First-principles data

trigonal Tb2O2S (terbium oxysulfide) [P-3m1] by r²SCAN (remark: 4f levels left out) => theoretical band-gap energy 3.34 eV
triclinic K2S2O8 (potassium persulfate) [P-1] by HSE => theoretical band-gap energy 6.32 eV
tetragonal Li13Sb3Te2 [I4/mmm] by GGA-PBEsol => theoretical band-gap energy 0.87 eV
orthorhombic HgTl4Se3 [Ibam] by HSE => theoretical band-gap energy 0.55 eV
rhombohedral Tc2BiNaO6 [R3] by HSE => theoretical band-gap energy 2.26 eV
tetragonal Cs3SbO4 [I-42m] by HSE => theoretical band-gap energy 4.35 eV
monoclinic NiGaO5As [C2/c] by HSE => theoretical band-gap energy 3.80 eV
tetragonal KCO2F (potassium fluoroformate) [P-421m] by r²SCAN => theoretical band-gap energy 6.42 eV
monoclinic Na2GeTeO6 [P21/c] by HSE => theoretical band-gap energy 2.76 eV
hexagonal NaF (sodium fluoride) [P63/mmc] by HSE => theoretical band-gap energy 8.53 eV; vs observed: NaF (phase not stated): band gap 11.5 eV (approximate, exciton absorption not clearly separated, optical absorption)
orthorhombic Ag2Se (silver selenide) [Cmc21] by r2SCAN+rVV10 => theoretical band-gap energy 0.52 eV; vs observed: Ag2Se (β): band gap 0.07 eV
orthorhombic TiS2 (titanium disulfide) [Pnma] by GGA-PBE => theoretical band-gap energy 0.00 eV; vs observed: TiS2 (C6 (CdI2 type), P-3m1): optical gap 0.7 eV (298 K, near-stoichiometric, slightly Ti-rich)
tetragonal UKAsS [P4/nmm] by r²SCAN => theoretical band-gap energy 0.00 eV
orthorhombic Rb2BaO4 [Ibam] by HSE => theoretical band-gap energy 4.49 eV
tetragonal Fe5GeTe2 [I4/mmm] by r2SCAN+rVV10 => theoretical band-gap energy 0.00 eV
monoclinic Al2SeS2 [C2/m] by HSE => theoretical band-gap energy 1.55 eV